Calculated properties

Ca3WInAs5 (calcium tungsten indium arsenide) (#1) by r²SCAN -> calculated minimum direct band gap 0.47 eV
GeIr2O6 (#58) by r²SCAN -> magnetization M 0.00 μ_B/atom
Y2MoO6 (yttrium molybdenum oxide) (#13), spin polarization neglected by r²SCAN -> mass per unit volume 5.51 g/cm^3, E_coh per atom 6.63 eV atom⁻¹
TiSbO2 (#164) by r2SCAN+U+rVV10 -> mass per unit volume 4.89 g/cm^3, energy above the convex hull of competing phases 351 meV/atom, electronic DOS g(EF) 0.44 per eV per atom
Bi2Mn2O3S2 (#119) by r2SCAN+rVV10 -> E_form -1.29 eV atom⁻¹
TiSi3 (P-1) by r²SCAN -> E_form -0.34 eV atom⁻¹
LiBe4P3 (lithium beryllium phosphide) (#8) by r²SCAN -> E_form -0.43 eV atom⁻¹
InTaS4 (indium tantalum sulfide) (#194) by r2SCAN+rVV10 -> average volume per atom 21.0 Å^3/atom
Na2RuTaO6 (sodium ruthenium tantalum oxide) (#14), (2 0 -1) slab by r²SCAN -> surface energy per unit area 1.12 J m⁻²
HgNb2O6 (mercury niobium oxide) (#60) by r²SCAN -> magnetization M 0.00 μ_B/atom
MnCrTh2S6 (P21/c) by r²SCAN -> average volume per atom 20.9 Å^3/atom
Cu6B12O25 (#5) by r2SCAN+U -> mass per unit volume 4.06 g/cm^3, energy above the convex hull of competing phases 49 meV/atom
LaYO3 (lanthanum yttrium oxide) (#8) by r²SCAN -> modulus of elasticity in shear 51 GPa, modulus of elasticity in tension 136 GPa
Ba5NiO2 (I4/mmm) by r²SCAN (remark: the magnetic order is undecided) -> magnetization M 0.18 μ_B/atom
InMo3F12 (indium molybdenum fluoride) (#14) by r²SCAN -> largest site-resolved magnetic moment 1.69 Bohr magnetons, saturation magnetic polarisation Js 0.00 T, min(E_non-FM) − EFM -37 meV per magnetic atom
LuCuO3 (P6122), (11-20) surface by r2SCAN+U -> surface energy per unit area 1.10 J m⁻²
Ca3Cr2O7 (calcium chromium oxide) (#36) by r2SCAN+U -> largest site-resolved magnetic moment 1.62 Bohr magnetons, saturation magnetic polarisation Js 0.00 T, min(E_non-FM) − EFM -26 meV per magnetic atom
Mn2Fe2Rh2AlB2 (#65) by r²SCAN -> average volume per atom 11.1 Å^3/atom
intermetallic WCu3 (#1) by r²SCAN -> mass per unit volume 12.25 g/cm^3, energy above the convex hull of competing phases 57 meV/atom, E_coh per atom 4.86 eV atom⁻¹, electronic DOS g(EF) 0.34 per eV per atom
TiW4Si3 (titanium tungsten silicide) (#140) by r²SCAN -> calculated E_gap 0.00 eV
TiP2S6 (#43) by r²SCAN -> magnetization M 0.00 μ_B/atom
ScInSe3 (scandium indium selenide) (#70) by r2SCAN+rVV10 -> calculated minimum direct band gap 1.31 eV
YOsO4 (Pc) by HSE -> average volume per atom 12.1 Å^3/atom
Mn5NiSi6 (P3) by r²SCAN -> mass per unit volume 6.00 g/cm^3, energy above the convex hull of competing phases 23 meV/atom, E_coh per atom 4.40 eV atom⁻¹, electronic DOS g(EF) 0.34 per eV per atom